DFT results

r²SCAN predicts that a Ga atom (bonded to 4 O; 2.93 Å from the defect) at interstitial H (charge -1; as H on metal; nearest metals Zn at 1.6 Å, Ga at 2.0 Å, Zn at 2.2 Å, Zn at 2.8 Å and Ga at 2.9 Å) in amorphous InGaZnO4 quenched at 3 K/ps (remark: not checked against measurements; a learned potential made the glass; usually not the lowest form at this charge; without the cell's charged background, about 0.2 eV higher per unit of positive charge; with the core hole its sign may differ) has an initial-state Ga 1s core-level shift (CLS) from the mean Ga binding energy in the defect-free film of 0.24 eV and a Ga 1s BE shift (initial state only, same atom, defective minus pristine) of 0.02 eV. r²SCAN predicts that a Ga atom (bonded to 5 O; 3.73 Å from the defect) at interstitial H (charge +1; as a hydroxyl; nearest metals Zn at 2.2 Å, Zn at 2.5 Å, Zn at 2.5 Å, In at 2.7 Å and Zn at 3.1 Å) in amorphous In-Ga-Zn-O (In:Ga:Zn = 1:1:2) (remark: not checked against measurements; a learned potential made the glass; without the cell's charged background, about 0.2 eV higher per unit of positive charge; with the core hole its sign may differ) has an initial-state Ga 1s core-level shift (CLS) from the mean Ga binding energy in the defect-free film of -0.40 eV and a Ga 1s BE shift (initial state only, same atom, defective minus pristine) of -0.03 eV. r²SCAN gives a Ga atom (with a share of the trapped electrons; neighbours O at 1.94 and 1.94 Å; H at 1.76 Å; nearest metal In at 2.77 Å; 1.76 Å from the defect) at an O vacancy holding one H (charge -1; as H on metal; the missing O was bonded to 3 In and 1 Ga; nearest metals In at 2.1 Å, Ga at 2.2 Å, In at 2.5 Å, In at 2.7 Å and In at 3.7 Å) in amorphous InGaO_x (In/Ga = 3/1) (remark: not checked against measurements; a learned potential made the glass; it may ionize in a larger cell; metals trap two of the electrons, and in HSE06 such forms are almost never as stable as charge +1; without the cell's charged background, about 0.2 eV higher per unit of positive charge; with the core hole its sign may differ) an initial-state Ga 1s core-level shift (CLS) from the mean Ga binding energy in the defect-free film of 0.18 eV and a Ga 1s BE shift (initial state only, same atom, defective minus pristine) of -0.11 eV. r²SCAN predicts that a Ga atom (bonded to 4 O; 2.67 Å from the defect) at interstitial H (charge +1; as a hydroxyl; nearest metals Zn at 2.5 Å, In at 2.6 Å, Ga at 2.7 Å, In at 2.8 Å and Zn at 2.9 Å) in amorphous In-Ga-Zn-O (In:Ga:Zn = 1:1:4) (remark: not checked against measurements; a learned potential made the glass; without the cell's charged background, about 0.2 eV higher per unit of positive charge; with the core hole its sign may differ) has an initial-state Ga 1s core-level shift (CLS) from the mean Ga binding energy in the defect-free film of 0.04 eV and a Ga 1s BE shift (initial state only, same atom, defective minus pristine) of 0.09 eV. r²SCAN gives a Ga atom (bonded to 4 O; 2.80 Å from the defect) at an O vacancy holding one H (charge -1; as H on metal; the missing O was bonded to 1 In and 2 Ga; nearest metals Ga at 1.8 Å, Ga at 2.0 Å, Ga at 2.8 Å, In at 3.0 Å and Zn at 3.3 Å) in amorphous In-Ga-Zn-O (In:Ga:Zn = 1:3:2) (remark: not checked against measurements; a learned potential made the glass; metals trap two of the electrons, and in HSE06 such forms are almost never as stable as charge +1; includes a lasting rearrangement of the glass; without the cell's charged background, about 0.2 eV higher per unit of positive charge; with the core hole its sign may differ) an initial-state Ga 1s core-level shift (CLS) from the mean Ga binding energy in the defect-free film of 0.14 eV and a Ga 1s BE shift (initial state only, same atom, defective minus pristine) of -0.33 eV. r²SCAN gives a Ga atom (bonded to 4 O; 3.59 Å from the defect) at interstitial H (charge -1; as H on metal; nearest metals Ga at 1.6 Å, Zn at 2.5 Å, Ga at 2.7 Å, In at 2.9 Å and In at 3.3 Å) in amorphous In-Ga-Zn-O (In:Ga:Zn = 1:4:1) (remark: not checked against measurements; a learned potential made the glass; usually not the lowest form at this charge; without the cell's charged background, about 0.2 eV higher per unit of positive charge; with the core hole its sign may differ) an initial-state Ga 1s core-level shift (CLS) from the mean Ga binding energy in the defect-free film of -0.07 eV and a Ga 1s BE shift (initial state only, same atom, defective minus pristine) of -0.09 eV. r²SCAN predicts that a Ga atom (bonded to 5 O; 3.92 Å from the defect) at an O vacancy (charge +2; the missing O was bonded to 3 Ga; nearest metals Ga at 2.1 Å, Ga at 2.4 Å, Ga at 3.0 Å, Ga at 3.2 Å and Ga at 3.5 Å) in amorphous Ga2O3 (remark: not checked against measurements; a learned potential made the glass; the structure isn't a minimum in HSE06; includes a lasting rearrangement of the glass; without the cell's charged background, about 0.2 eV higher per unit of positive charge; with the core hole its sign may differ) has an initial-state Ga 1s core-level shift (CLS) from the mean Ga binding energy in the defect-free film of 0.01 eV and a Ga 1s BE shift (initial state only, same atom, defective minus pristine) of -0.06 eV. r²SCAN predicts that a Ga atom (bonded to 4 O; 3.74 Å from the defect) at interstitial H (charge -1; as H on metal; nearest metals Zn at 1.6 Å, Ga at 2.4 Å, Zn at 2.8 Å, Zn at 2.9 Å and Zn at 3.0 Å) in amorphous In-Ga-Zn oxide (In:Ga:Zn = 1:3:6) (remark: not checked against measurements; a learned potential made the glass; usually not the lowest form at this charge; without the cell's charged background, about 0.2 eV higher per unit of positive charge; with the core hole its sign may differ) has an initial-state Ga 1s core-level shift (CLS) from the mean Ga binding energy in the defect-free film of 0.17 eV and a Ga 1s BE shift (initial state only, same atom, defective minus pristine) of 0.04 eV. r²SCAN gives a Ga atom (bonded to 4 O; 3.42 Å from the defect) at an O vacancy holding two H (charge +2; as one H on metal and a hydroxyl; the missing O was bonded to 2 In, 1 Ga and 1 Zn; nearest metals Zn at 2.0 Å, Ga at 2.1 Å, In at 2.5 Å, In at 2.9 Å and Ga at 3.2 Å) in amorphous In-Ga-Zn-O (In:Ga:Zn = 1:2:1) (remark: not checked against measurements; a learned potential made the glass; without the cell's charged background, about 0.2 eV higher per unit of positive charge; with the core hole its sign may differ) an initial-state Ga 1s core-level shift (CLS) from the mean Ga binding energy in the defect-free film of 0.19 eV and a Ga 1s BE shift (initial state only, same atom, defective minus pristine) of 0.00 eV. r²SCAN predicts that a Ga atom (bonded to 4 O; 3.16 Å from the defect) at an O vacancy (charge +2; the missing O was bonded to 2 In and 1 Ga; nearest metals In at 2.1 Å, In at 2.7 Å, Ga at 3.0 Å, Ga at 3.1 Å and Ga at 3.2 Å) in amorphous InGaO_x (In/Ga = 1/1) (remark: not checked against measurements; a learned potential made the glass; includes a lasting rearrangement of the glass; without the cell's charged background, about 0.2 eV higher per unit of positive charge; with the core hole its sign may differ) has an initial-state Ga 1s core-level shift (CLS) from the mean Ga binding energy in the defect-free film of -0.01 eV and a Ga 1s BE shift (initial state only, same atom, defective minus pristine) of -0.01 eV. r²SCAN predicts that a Ga atom (bonded to 4 O; 3.24 Å from the defect) at an O vacancy holding one H (charge +1; as H on metal; the missing O was bonded to 2 Ga and 2 Zn; nearest metals Ga at 1.9 Å, Zn at 2.0 Å, Zn at 2.3 Å, Ga at 2.4 Å and Ga at 3.2 Å) in amorphous Ga-Zn oxide (Ga:Zn = 5:1) (remark: not checked against measurements; a learned potential made the glass; without the cell's charged background, about 0.2 eV higher per unit of positive charge; with the core hole its sign may differ) has an initial-state Ga 1s core-level shift (CLS) from the mean Ga binding energy in the defect-free film of 0.45 eV and a Ga 1s BE shift (initial state only, same atom, defective minus pristine) of 0.14 eV. r²SCAN predicts that a Ga atom (bonded to 4 O; 2.59 Å from the defect) at interstitial H (charge +1; as a hydroxyl; nearest metals In at 2.6 Å, Ga at 2.6 Å, In at 2.8 Å, In at 3.1 Å and In at 3.1 Å) in amorphous In-Ga-Zn-O (In:Ga:Zn = 3:2:1) (remark: not checked against measurements; a learned potential made the glass; includes a lasting rearrangement of the glass; without the cell's charged background, about 0.2 eV higher per unit of positive charge; with the core hole its sign may differ) has an initial-state Ga 1s core-level shift (CLS) from the mean Ga binding energy in the defect-free film of 0.10 eV and a Ga 1s BE shift (initial state only, same atom, defective minus pristine) of 0.04 eV. r²SCAN gives a Ga atom (bonded to 4 O; 3.81 Å from the defect) at an O vacancy (charge +2; the missing O was bonded to 1 Ga and 3 Zn; nearest metals Zn at 2.1 Å, Zn at 2.2 Å, Zn at 2.3 Å, Ga at 2.4 Å and Zn at 3.5 Å) in amorphous Ga-Zn oxide (Ga:Zn = 1:5) (remark: not checked against measurements; a learned potential made the glass; includes a lasting rearrangement of the glass; without the cell's charged background, about 0.2 eV higher per unit of positive charge; with the core hole its sign may differ) an initial-state Ga 1s core-level shift (CLS) from the mean Ga binding energy in the defect-free film of 0.30 eV and a Ga 1s BE shift (initial state only, same atom, defective minus pristine) of 0.82 eV. r²SCAN predicts that a Ga atom (with a share of the trapped electrons; neighbours O at 1.83, 1.87 and 1.93 Å; nearest metal Zn at 2.74 Å; 1.57 Å from the defect) at an O vacancy (charge 0; the missing O was bonded to 1 In, 1 Ga and 2 Zn; nearest metals Ga at 1.6 Å, In at 1.7 Å, Zn at 2.4 Å, Zn at 2.5 Å and Zn at 3.5 Å) in amorphous In-Ga-Zn-O (In:Ga:Zn = 4:1:1) (remark: not checked against measurements; a learned potential made the glass; with the core hole its sign may differ) has an initial-state Ga 1s core-level shift (CLS) from the mean Ga binding energy in the defect-free film of 0.17 eV and a Ga 1s BE shift (initial state only, same atom, defective minus pristine) of 0.28 eV. r²SCAN predicts that a Ga atom (bonded to 4 O; 3.62 Å from the defect) at interstitial H (charge -1; as H on metal; nearest metals Zn at 1.7 Å, Zn at 1.8 Å, Zn at 1.9 Å, In at 3.3 Å and In at 3.3 Å) in amorphous In-Ga-Zn-O (In:Ga:Zn = 5:1:3) (remark: not checked against measurements; a learned potential made the glass; usually not the lowest form at this charge; without the cell's charged background, about 0.2 eV higher per unit of positive charge; with the core hole its sign may differ) has an initial-state Ga 1s core-level shift (CLS) from the mean Ga binding energy in the defect-free film of -0.75 eV and a Ga 1s BE shift (initial state only, same atom, defective minus pristine) of -0.21 eV. r²SCAN gives a Ga atom (bonded to 4 O; 3.07 Å from the defect) at interstitial H (charge -1; as H on metal; nearest metals In at 1.9 Å, In at 2.0 Å, Ga at 2.6 Å, Ga at 3.1 Å and In at 3.1 Å) in amorphous In-Ga-Zn oxide (In:Ga:Zn = 2:2:1) (remark: not checked against measurements; a learned potential made the glass; usually not the lowest form at this charge; without the cell's charged background, about 0.2 eV higher per unit of positive charge; with the core hole its sign may differ) an initial-state Ga 1s core-level shift (CLS) from the mean Ga binding energy in the defect-free film of 0.14 eV and a Ga 1s BE shift (initial state only, same atom, defective minus pristine) of 0.01 eV.